Simulation summary

a switching path (energies and Berry phases in r2SCAN+rVV10) gives the cesium zinc chloride CsZnCl3 (space group Amm2, #38) an intrinsic coercive field of 35.0 MV/cm.
a switching path (energies and Berry phases in r2SCAN) predicts that CsSb2F7 (space group C2, #5) has an intrinsic coercive field of 4.3 MV/cm.
a switching path (energies and Berry phases in r2SCAN) predicts that KNdGeS4 (space group P21, #4) has an intrinsic coercive field of 7.6 MV/cm.
a switching path (energies and Berry phases in r2SCAN+rVV10) gives AgTmGe2S4 (space group Cm) an intrinsic coercive field of 6.4 MV/cm.
a symmetry test for polarity (on r2SCAN+rVV10's structure) predicts that NaBaBi (space group P-62m) has an intrinsic coercive field of 0.0 MV/cm, a ratio of the ideal switching field to the depolarizing field P/ε0 of 0.0 % and a polar-state well depth divided by the polarisation reversal barrier of 0.0 %.
a switching path (energies and Berry phases in r2SCAN+rVV10) predicts that KOH (space group Cmc21, #36) has an intrinsic coercive field of 27.5 MV/cm.
a switching path (energies and Berry phases in r2SCAN) predicts that the sodium titanium molybdenum oxide Na2TiMoO6 (space group R3, #146) has an intrinsic coercive field of 5.6 MV/cm.
a switching path (energies and Berry phases in r2SCAN) gives CsLaGeTe4 (space group P21, #4) an intrinsic coercive field of 10.1 MV/cm.